{"formula": "Cu₂Hg₀.₇₅Co₀.₂₅SnS₄", "sg": "No. 121", "case": "random solid solution", "xc": "r2SCAN", "mean sizes of spin moments in atomic spheres (Co) [μB]": 2.28}